Calculated properties

SevenNet-0 (machine-learned potential) run on HfTiTe2Se2, two-dimensional (2D) nanosheet finished: E_mix (reference: HfTiSe4 and HfTiTe4 sheets of the same type) = 7.524 meV/atom
SevenNet-0 (machine-learned potential) run on HfTiTe3Se, sheet finished: E_mix (reference: HfTiSe4 and HfTiTe4 sheets of the same type) = 0.248 meV/atom